Computed values

Nb2Pd2LiAg in Amm2 was studied in r²SCAN+D3(BJ)-ATM, where its density of electronic states g(E) within roughly 0.2 eV on either side of the Fermi level equals 0.685 states/eV per atom. TiVMo2O6 in #146 (under biaxial strain of +2.4% in the (0001) plane) was studied in DFT (PBEsol) (remark: doubtful: it relaxed to a cell whose proportions differ from the given one's by over 8%), where its density of electronic states g(E) within roughly 0.2 eV on either side of the Fermi level equals 0.485 states/eV per atom, its spin polarisation in the vicinity of the Fermi level equals -45.21 %, its largest atomic spin magnetic moment equals 1.107 Bohr magnetons, its strain energy Es equals 7.782 meV per atom and its avg. in-plane stress (+ = tension) equals 4.997 GPa. Hf2ZrTiN4 in #25 was studied in DFT (r2SCAN), where its density of electronic states g(E) within roughly 0.2 eV on either side of the Fermi level equals 0.340 states/eV per atom. Within hybrid DFT (HSE06), W5Mo4 in #139 (under biaxial strain of -1% in the (100) plane) is found to have a density of electronic states g(E) within roughly 0.2 eV on either side of the Fermi level of 0.367 states/eV per atom, a strain energy Es of 6.482 meV per atom and an avg. in-plane stress (+ = tension) of -6.600 GPa. LaAuSi in Pmmm (on the lattice of LaZnSi) was studied in r²SCAN+D3(BJ), where its density of electronic states g(E) within roughly 0.2 eV on either side of the Fermi level equals 0.481 states/eV per atom. La2TaNb3Co4 in #21 was studied in DFT (r2SCAN), where its density of electronic states g(E) within roughly 0.2 eV on either side of the Fermi level equals 0.620 states/eV per atom. Within DFT (r2SCAN), TiAu4 in I4/m (+2.4% biaxial strain in the (110) plane) (remark: doubtful: the average over energy may be far from the value at the Fermi level itself, and can even change the other way) is found to have a density of electronic states g(E) within roughly 0.2 eV on either side of the Fermi level of 0.643 states/eV per atom. In2AlBSb4 in #38 was studied in DFT (PBEsol), where its density of electronic states g(E) within roughly 0.2 eV on either side of the Fermi level equals 0.067 states/eV per atom, its isotropic shear modulus μ (Hill approximation) equals 25.89 GPa, its E_VRH equals 66.79 GPa, its Voigt-Reuss-Hill Poisson ratio ν_VRH equals 0.290, its Vickers hardness (empirical model) equals 3.909 GPa and its polycrystalline P-wave velocity equals 4.001 km s⁻¹. Ru3CoNi2 in #47 was studied in optPBE-vdW, where its density of electronic states g(E) within roughly 0.2 eV on either side of the Fermi level equals 1.408 states/eV per atom, its spin polarisation in the vicinity of the Fermi level equals -10.01 % and its largest atomic spin magnetic moment equals 1.002 Bohr magnetons. V2WSi6 in #21 was studied in LDA (VWN), where its density of electronic states g(E) within roughly 0.2 eV on either side of the Fermi level equals 0.461 states/eV per atom. Within AM05, WFe2Ni in P4/mmm is found to have a density of electronic states g(E) within roughly 0.2 eV on either side of the Fermi level of 0.710 states/eV per atom, an average Fermi velocity of 2.827 10⁵ m/s, a spin polarisation in the vicinity of the Fermi level of -56.53 % and a largest atomic spin magnetic moment of 1.135 Bohr magnetons. Within DFT (LDA), hexagonal yttrium disilicide (under uniaxial strain of +0.8% in the [0001] direction) is found to have a density of electronic states g(E) within roughly 0.2 eV on either side of the Fermi level of 0.567 states/eV per atom, an average Fermi velocity of 7.086 10⁵ m/s, a strain energy Es of 0.596 meV per atom and a stress along the uniaxial loading direction (positive for tension) of 1.004 GPa. Within DFT (PBEsol), Ti2Zn2C in #166 is found to have a density of electronic states g(E) within roughly 0.2 eV on either side of the Fermi level of 0.397 states/eV per atom, an isotropic shear modulus μ (Hill approximation) of 45.28 GPa, an E_VRH of 120.3 GPa, a second-order elastic constant C11 of 233.1 GPa, a second-order elastic constant C12 of 75.34 GPa and a second-order elastic constant C13 of 63.80 GPa. NiZn5 in #155 was studied in hybrid DFT (HSE06), where its density of electronic states g(E) within roughly 0.2 eV on either side of the Fermi level equals 0.258 states/eV per atom. L12 Pt3In in Pm-3m was studied in DFT (r2SCAN), where its density of electronic states g(E) within roughly 0.2 eV on either side of the Fermi level equals 0.732 states/eV per atom and its average Fermi velocity equals 4.147 10⁵ m/s. Within PBEsol+SOC, WAg2Ni in #123 is found to have a density of electronic states g(E) within roughly 0.2 eV on either side of the Fermi level of 1.174 states/eV per atom.